With r²SCAN, we obtain for La$_{3}$Au$_{3}$Bi$_{4}$ [I$\bar{4}$3d] a lattice constant a of 10.39 Å.
With r²SCAN, we obtain for Pt substituting for Ag in MgAg$_{2}$In [Fm$\bar{3}$m] (substituted fraction x = 1/16) a lattice constant a of 6.674 Å, a mean distance from the doped site to its 8 nearest neighbours of 2.809 Å and a change in volume per atom of -0.708 %.
Calculations on Bi substituting for Ag in Pd$_{2}$AgCuIn [R3m] (substituted fraction x = 1/7) with r²SCAN yield a lattice constant a of 2.966 Å, a lattice constant c of 32.55 Å, a mean distance from the doped site to its 12 nearest neighbours of 2.975 Å and a change in volume per atom of 2.389 %.
With GGA-PBEsol, we obtain for a film, in (110) orientation, of CaLaCuGa (thickness: approx. 10 Å) a lattice constant a of 5.107 Å, a lattice constant b of 7.222 Å, a mean distance to the nearest neighbour of 2.920 Å and a height between the outermost atoms of 8.124 Å.
Calculations on Ir7Co [Fm-3m] with r²SCAN yield a lattice constant a of 7.642 Å.
Calculations on C substituting for B in LaNi$_{4}$B [P6/mmm] (substituted fraction x = 1/6) with r²SCAN yield a lattice constant a of 5.077 Å, a lattice constant c of 6.903 Å, a mean distance from the doped site to its 6 nearest neighbours of 1.994 Å and a change in volume per atom of -0.292 %.
With r²SCAN, we obtain for TiTa [P4/nmm] a lattice constant a of 3.303 Å, a lattice constant c of 6.467 Å, a density of 10.77 g/cm³, a mean distance to the nearest neighbour of 2.820 Å and a shortest distance between two atoms of 2.812 Å.
Calculations on Hf$_{2}$Zr$_{5}$C$_{3}$N$_{4}$ [Cm] with r²SCAN yield a lattice constant a of 5.663 Å, a lattice constant b of 3.270 Å and a lattice constant c of 18.79 Å.
With r²SCAN, we obtain for Br substituting for Te (next to 2 Cd and 2 Zn) in Cd$_{3}$Zn$_{2}$SeTe$_{4}$ [F222] (substituted fraction x = 1/12) a lattice constant a of 6.297 Å, a lattice constant b of 6.289 Å, a lattice constant c of 31.71 Å, a mean distance from the doped site to its 4 nearest neighbours of 2.854 Å and a change in volume per atom of 0.877 %.
Calculations on ordered Ba$_{0.5}$Ca$_{0.5}$S [P6$_{3}$/mmc] with HSE06 yield a lattice constant a of 4.216 Å, a lattice constant c of 14.26 Å, a density of 3.653 g/cm³, a mean distance to the nearest neighbour of 2.964 Å and a shortest distance between two atoms of 2.906 Å.
Calculations on CsNa2P [Pmmn] with r²SCAN yield a lattice constant a of 4.971 Å, a lattice constant b of 6.982 Å and a lattice constant c of 7.366 Å.
With r²SCAN, we obtain for LaInO$_{3}$ (lanthanum indate) [P6$_{3}$/mmc] a lattice constant a of 3.837 Å and a lattice constant c of 12.32 Å.